Simulation summary

* amorphous In-Ga mixed oxide with a molar In-to-Ga ratio of 2:1, H atom (neighbours Ga at 1.77 Å (which has 4 O), Ga at 1.79 Å (4 O); nearest O at 2.60 and 2.70 Å) at an O vacancy holding one H (charge +1; as H on metal; the missing O was bonded to 1 In and 2 Ga; nearest metals Ga at 1.8 Å, Ga at 2.0 Å, In at 2.6 Å, In at 3.3 Å and In at 3.3 Å): HSE06 on r²SCAN geometries (remark: such values missed their lab check, which had only other elements; a learned potential made the glass) quadrupolar coupling C_Q(²H) 0.072 MHz, electric-field-gradient (EFG) asymmetry η 0.08
* cubic AsGa in No. 216, Be_Ga at the Ga core of the perfect 60° dislocation, Burgers vector 1/2⟨110⟩, line along ⟨110⟩, glide plane (111), core structure: glide set, with a 5/7 ring and a single period, one defect per 16.0 Å of line: dielectric-dependent r²SCAN hybrid on r²SCAN geometries (remark: the same calculation in r2SCAN missed its lab check in Si; includes the potential of a charged line, which depends on the cell) binding energy to the dislocation in charge state -1 (positive = attractive) 0.29 eV
* NH₃-assisted W-O hydrolysis step in aqueous etching of WO₃ (modeled by the WO₂(OH)-OWO₂OH cluster), hydrolysis in 1 M etchant with 3 extra explicit solvent waters: ωB97M-V/C-PCM//B3LYP-D4 (remark: this method missed its lab check; the vibrations don't confirm a saddle; includes the metal's uptake of water; the metal may hold too few waters; forms with a further bridge, which can be much lower, were left out) ΔG(separated reactants → TS) at 25 °C for W–O rupture -70.3 kJ mol⁻¹
* Nd-doped polar orthorhombic ZrO₂ (Pca2₁) with Nd on 6.25% of cation sites and charge-compensating vacancies on 1.56% of O sites, (111) film, 0% biaxial strain, Zr₃₀Nd₂O₆₃ SQS cell, homogeneous polarization switching via the tetragonal phase: DFT-PBEsol (remark: the same calculation in r2SCAN+rVV10 missed its lab check; real films switch at far lower fields) ideal coercive field from the steepest point of the switching energy profile, forward 7.0 MV/cm, ideal coercive field from the steepest point of the switching energy profile, backward 10.6 MV/cm
* O loss from WO₂* to form WO* and O* on the Si-terminated (112) facet of tetragonal-phase WSi₂ already carrying 16.9 Si adatoms per nm², slab cell with a surface area of 1.24 nm²: rev-vdW-DF2 (remark: this method missed its lab check on clean surfaces' barriers; the layer has a lower arrangement that the search missed; the surface itself rearranges) saddle-point energy with respect to the gaseous reactant -4.94 eV, change in apparent activation energy relative to the clean surface, both measured from the gas phase -0.44 eV
* exit-channel complex of the gas-phase MoO₂Br₂ + Ga(CH₃)₃ → MoO₂(CH₃)Br + Ga(CH₃)₂Br ligand exchange, S = 0: PW6B95-D3(BJ)//ωB97X-D3(BJ) (remark: not checked against measurements) ΔH_298 with respect to the isolated reactants -98.0 kJ mol⁻¹
* monoclinic O₂Zr in No. 14, arsenic replacing oxygen (AsO), O site type: 3 × Zr at mean 2.09 Å, spin polarization 0 μB at q = +1 and 1 μB at q = 0, metastable minimum used for q = +1: DFT-HSE06 (remark: it has rearranged away from the named sites; one charge is never the lowest (negative U); the carrier changes its orbital on the way; the host also self-traps holes; such barriers missed their lab check, and real ones can be far lower) height of the crossing point above the initial-state minimum in the configuration coordinate diagram, hole capture at q = 0 1.70 eV, Marcus barrier for valence-band hole capture by the 0 charge state 0.73 eV
* 4H-CSi, hydrogen–chlorine defect pair (Hᵢ–Cl_C), hexagonal C site, spin moment 0 μB in charge state 0 and 1 μB in charge state -1: DFT-r2SCAN (remark: a lower electronic state was found; depends on the cell's size; such values missed their lab check) emission linewidth at 0 K for hole capture by the -1 charge state 0.36 eV
* a bilayer of WSiGeN4 (N-Ge-N-W-N-Si-N from the bottom) on WSi2N4 in AbBcBbA BaAcAaB stacking, sites lettered from the bottom, anions in capitals, strained to a common lattice: r²SCAN+rVV10 (remark: not checked against measurements) calculated band gap E_g 1.40 eV
* a regular Si-O bond near the interface of nitrided SiO2 on Si(001), 0.9 Å into the amorphous SiO2 from interface 1, total charge 0, reaction: among the atoms of Si-O + HF, a step that breaks F-H and forms Si-F and O-H: RPBE (remark: one path at one site in one model; not checked against measurements) total-energy change from initial to final state 1.26 eV
* clean GaP(110), reaction Sb(CH3)3(g) → Sb(CH3)2* + CH3* (dissociative adsorption; Sb(CH3)2 goes to the P atom and CH3 to the Ga atom) at two bonded surface atoms (bare Ga and bare P), 1.25 nm² cell: HSE06-D3(BJ)//r²SCAN+rVV10 (remark: its k-points omit Γ, so the gap may be too wide) calculated band gap of the thin slab before the reaction step (surface states included) 2.34 eV, vacuum-aligned highest occupied eigenvalue of the initial slab -6.03 eV, pre-reaction slab LUMO (vs. vacuum) -3.69 eV, calculated thin-slab E_g at the TS including surface states 1.83 eV, calculated thin-slab band gap including surface states with the products adsorbed 2.35 eV
* SiH₃CH₃ adsorbed on Si-terminated PtSi(011) (axes b < a < c) with 17.7 Pt per nm² adsorbed beforehand, slab cell with a surface area of 1.58 nm²: rev-vdW-DF2 (remark: an adsorbed state may be short-lived; it may split as it lands) net atoms-in-molecules (AIM) charge of the adsorbate 0.08 e, work function change upon adsorption, ΔΦ -0.33 eV, highest harmonic vibrational frequency of the adsorbate 3023 cm-1
* amorphous In-Ga-Zn oxide (In:Ga:Zn = 5:1:6), In atom (bonded to 5 O; 3.96 Å from the defect) at interstitial H (charge +1; as a hydroxyl; nearest metals Zn at 2.5 Å, Zn at 2.5 Å, Zn at 2.5 Å, Zn at 2.6 Å and Zn at 2.8 Å): DFT-r2SCAN (remark: not checked against measurements; a learned potential made the glass; includes a lasting rearrangement of the glass; without the cell's charged background, about 0.2 eV higher per unit of positive charge; with the core hole its sign may differ) In 1s binding energy shift in the initial-state approximation, relative to the In mean in the pristine film 0.20 eV, defect-induced initial-state shift in the In 1s binding energy of the same atom -0.02 eV
* cubic In₂O₃, technetium replacing indium (TcIn), charge +3, spin 1/2, on the In site with 6 O at a mean 2.19 Å, about C2 symmetry, nucleus: In with 5 O at 2.08 to 2.20 Å, 3.48 Å from the atom with the most spin, mean of 2 alike: DD-PBE0 on HSE06 geometries (remark: the sign means little, as η is near 1) C_Q(¹¹⁵In) 79.3 MHz
* bare TiN(100), one impact of a neutral 25 eV Ar atom, incident along the normal, on a line that passes 1.08 Å from N at the top and 1.12 Å from Ti 0.2 Å below the top, slab at 0 K, at the moment of the greatest force on the projectile: RPBE on r²SCAN geometries (remark: not checked against measurements; one trajectory, not a mean) potential energy U, with U = 0 for the slab at rest and the projectile infinitely far away 14.45 eV
* tetragonal FeSi₂ in No. 123, chemical (antisite) disorder, long-range order 0.74, with 1 for full order and 0 for random, initialized ferromagnetically, frozen ions, averaged over directions, 1/ρ = 1/ρ↑ + 1/ρ↓: PBEsol + Kubo-Greenwood (remark: not checked against measurements; spin mixing could raise it; the true value may be far higher, owing to localization; the host has few or slow carriers, so it may be off severalfold; not fully relaxed) ρ_0 339 micro-ohm cm
* the aqueous cleavage of the Sn-O bond of Sn(CH3)(OH)2-OSn(OH)2CH3 (a cluster model of a tin-oxo resist) by water (helped by NH3), 3 further explicit waters, etchant at 1 mol/L, hydrolysis: PBE0-D3(BJ)/SMD//B3LYP-D4 (remark: this method missed its lab check; the change with temperature is unreliable; the metal has fewer neighbors than in many solids, so may react far more easily than its film; the metal may hold too few waters; ωB97M-V's barriers on metals are below measured ones; forms with a further bridge, which can be much lower, were left out) base-10 logarithm of the per-bond Eyring rate in s⁻¹ at 80 °C and an etchant concentration of 1 mol L⁻¹ 7.2
* α-Ga₂O₃:Ta (R-3c) with Ta_Ga on 6.25% of Ga sites, 2.6×10²¹ cm⁻³, periodic dopants in the neutral charge state, lattice vectors of the r2SCAN-relaxed undoped host, spin-orbit effects omitted: DFT-r2SCAN (remark: the same calculation in HSE06 missed its lab check; dopant states pin the Fermi level, so the carrier count is an estimate) m*_opt ∥ c (undoped host, rigid bands, same n) 0.403 mₑ, optical effective mass perpendicular to the c axis (undoped host, rigid bands, same electron concentration) 0.385 mₑ
* wet-etch step in which aqueous NH₂OH, reacting through its O, breaks the Si-O bond of Si(OSiH₃)₂F-OSiH₃ (cluster model for SiO₂), 3 additional explicit water molecules, 1 M etchant, associative mechanism: r²SCAN-D4/SMD//B3LYP-D4 (remark: this method missed its lab check; in ωB97M-V/SMD it lies below a neighboring minimum, so is no barrier from that side) ΔG‡(TS2, H transfer) measured from the separated reactants at 25 °C 58.9 kJ mol⁻¹, ΔG(TS3, Si–O cleavage) vs. separated reactants at 25 °C 71.1 kJ mol⁻¹
* (0001)-oriented β-Si₃N₄ with 6.0 NH₂ and 6.0 NH surface species per nm², band of the symmetric N-H stretch of hydrogen-bonded NH2 bonded to Ru and Si (one mode per cell) at the reacting site after the step Ru(dmbd)(CO)3 → Ru(dmbd)(CO)2* + CO (dmbd = 2,3-dimethylbutadiene), 1.5 nm² per periodic cell: r²SCAN+rVV10 (remark: such values missed their lab check in r2SCAN+rVV10; the product may have lower forms) wave number (harmonic) 3375 cm-1, harmonic wavenumber after deuteration (H → D) 2447 cm-1
* initially bare Ru(10-10), after adsorbing 4.4 F per nm², reaction 1/2 F2(g) → F(surface), 0.92 nm² cell: r²SCAN+rVV10 (remark: this method missed its lab check; its electronic state is in doubt; r2SCAN+rVV10's magnetism here may be an artefact) mean reaction energy between zero coverage and this coverage -3.57 eV, avg. reaction energy, initial coverage 2.2 nm⁻², final coverage as stated -3.56 eV
* amorphous In-Ga oxide (In:Ga = 3:1), O atom (bonded to 4 In; 2.76 Å from the defect) (the lower in coupling of 2 such) at an O vacancy holding one H (charge +1; as H on metal; the missing O was bonded to 4 In; nearest metals In at 2.0 Å, In at 2.2 Å, In at 2.4 Å, In at 2.6 Å and In at 3.3 Å): DFT-r2SCAN (remark: such values missed their lab check; a learned potential made the glass) ¹⁷O quadrupole coupling C_Q (eQV_zz/h) -3.02 MHz, electric-field-gradient (EFG) asymmetry η 0.30
* reaction SiHCl3* → SiCl3* + H* on Si-terminated MnP-type RhSi(011) (axes b < a < c) precovered with 3.8 CH2CHCH2 per nm², slab cell with a surface area of 1.58 nm²: rev-vdW-DF2 (remark: this method missed its lab check on clean surfaces' barriers; the layer has a lower arrangement that the search missed; the layer rearranges into a higher form than its reference, and a lower one may exist; further bonds break past the saddle) energy barrier for the surface reaction from the adsorbed initial state 0.55 eV
* InAlP₂ (space group P-4m2) with 12.5% of the Al atoms replaced by Ge (1.4×10²¹ cm⁻³), periodically doped ordered alloy, neutral impurities, r2SCAN cell parameters from before doping, excluding SOC: DFT-r2SCAN (remark: not checked against measurements) Ge-projected weight of the conduction-band edge 4.8 %, minority-minus-majority spin splitting of the conduction band minimum (CBM) 0.027 eV